First-principles data

* tetragonal lutetium digermanate: HSE06 optical permittivity ε_opt 3.38, index of refraction 1.84, optical birefringence 0.009, reflectance R (hν < Eg) 0.087, αe 14.6 Å³ per formula unit
* silver orthothiophosphate (space group No. 31), hole-type charge carriers: r²SCAN with spin–orbit coupling peak relaxation-time-normalized power factor at 300 K 4.9 ×10¹⁰ W/(m K² s), peak relaxation-time-normalized power factor at 600 K 12 ×10¹⁰ W/(m K² s), peak relaxation-time-normalized power factor at 900 K 18 ×10¹⁰ W/(m K² s)